Calculated properties

We ran transition-state theory on r²SCAN+rVV10 (no better than guessing on published processes) on the initial uptake of bis(ethylcyclopentadienyl)ruthenium after the inhibitor trimethoxy(propyl)silane (100 Pa; a full layer wherever it stays) on bare TiN(100) versus amorphous Si3N4 with 4.3 NH2 and 4.3 NH per nm² (precursor at 10 Pa) (remark: this method missed its lab check on sticking probabilities; first steps on ideal surfaces, not a film's selectivity; one patch of a glass that a learned potential made; the slab has a lower form; this approach missed its lab check on selectivity) and found that its log10 of the uptake rate on TiN(100) over that on Si3N4 (150 °C) is 2.9.